Calculated properties

cassiterite (SnO2), niobium–indium complex (Nb_Sn–In_Sn), charge +1, spin 1/2, about Cs symmetry, nucleus: In with 6 O at 2.09 to 2.28 Å, part of the defect, 2.28 Å from the atom with the most spin by r²SCAN on HSE06 geometries (remark: the isotropic part lacks core polarization) -> A_iso(¹¹⁵In) -54.6 MHz, ¹¹⁵In anisotropic HF coupling A_aniso (A∥ = A_iso + 2A_aniso) -1.82 MHz
bixbyite In2O3 (Ia-3, No. 206), chromium substitutional on indium, charge +2, spin 1/2, on the In site with 6 O at a mean 2.19 Å, about C2 symmetry, nucleus: In with 6 O at 2.12 to 2.32 Å, 3.35 Å from the atom with the most spin, mean of 2 alike by PBEsol on HSE06 geometries (remark: the isotropic part lacks core polarization) -> A_iso(¹¹⁵In) 123 MHz, ¹¹⁵In anisotropic HF coupling A_aniso (A∥ = A_iso + 2A_aniso) 3.89 MHz
zinc-blende InP (F-43m), interstitial H, charge 0, spin 1/2, about C3v symmetry, nucleus: In with 4 P at 2.54 to 2.57 Å and 1 H at 2.77 Å, 4.22 Å from the atom with the most spin, mean of 3 alike by r²SCAN on HSE06 geometries (remark: this charge is never the stable one; the isotropic part lacks core polarization; in a test radical the isotropic part was over 25% off the all-electron value) -> A_iso(¹¹⁵In) 217 MHz, ¹¹⁵In anisotropic HF coupling A_aniso (A∥ = A_iso + 2A_aniso) 6.08 MHz
wurtzite GaN (P63mc), In on Ga's site next to Mn on Ga's site, charge 0, spin 2, about Cs symmetry, nucleus: In with 4 N at 2.10 to 2.14 Å, part of the defect, 3.18 Å from the atom with the most spin by r²SCAN on HSE06 geometries (remark: the isotropic part lacks core polarization) -> A_iso(¹¹⁵In) 23.5 MHz, ¹¹⁵In anisotropic HF coupling A_aniso (A∥ = A_iso + 2A_aniso) 0.62 MHz
monoclinic HfO2 (P21/c), In on Hf's site next to Nb on Hf's site, charge +1, spin 1/2, about C1 symmetry, nucleus: In with 7 O at 2.09 to 2.34 Å, part of the defect, 2.21 Å from the atom with the most spin by HSE06 (remark: the isotropic part lacks core polarization) -> A_iso(¹¹⁵In) -68.9 MHz, ¹¹⁵In anisotropic HF coupling A_aniso (A∥ = A_iso + 2A_aniso) -1.71 MHz